Calculations on an indium-for-mercury substitution (InHg) in a sheet of Br1 F6 Hg1 P1 (In doping level: 25%) with HSE06 (remark: doubtful) yield an electron work function of 7.6 eV.
With HSE06, we obtain for a (001)-oriented film of Zr3Sn intermetallic (about 10 Å thick, with germanium in place of the outermost tin) an electron work function of 3.9 eV.
Calculations on the (100) surface of BaLaBi intermetallic (I4/mmm, tetragonal) (7.4 Å thin film) with r2SCAN yield an electron work function of 2.5 eV.
Calculations on the (010) Ge1 Ni1 Pd5 Si2 surface (Amm2, orthorhombic) (16.9 Å thin film) with HSE03 yield an electron work function of 4.6 eV.
Calculations on a (110)-oriented film of RhPt2Ni2Al5 intermetallic (thickness ≈ 8 Å, indices referred to the ordered cell) with r2SCAN yield an electron work function of 4.9 eV.
With N12, we obtain for an atomically thin sheet of Br1 Sb1 Te1 (P3m1, trigonal) (number of layers: 3) (remark: doubtful) an electron work function of 6.1 eV.
Calculations on the (0001) surface of Pt4Ag intermetallic (R-3m, rhombohedral) (11.6 Å thin film) with HSE06 yield an electron work function of 6.0 eV.
With r2SCAN, we obtain for a bismuth-for-zirconium substitution (BiZr) in a sheet of hafnium zirconium tin selenide HfZrSnSe6 (sublattice concentration 1/4) an electron work function of 6.3 eV.
Calculations on the (11-20) surface of titanium vanadium carbide TiVC (R3m, rhombohedral) (7.5 Å thin film) with rVV10 yield an electron work function of 3.5 eV.
With r2SCAN, we obtain for the (11-20) surface of Fe3Co5 intermetallic (P3m1, trigonal) (3.7 Å thin film) an electron work function of 4.0 eV.
With r2SCAN, we obtain for the (101) surface of Sc5Au4In (P4/mmm) (9.9 Å film) an electron work function of 3.8 eV.
Calculations on a sheet of ZrSeTe (P63mc) (2 layers) with LDA (remark: doubtful) yield an electron work function of 5.2 eV.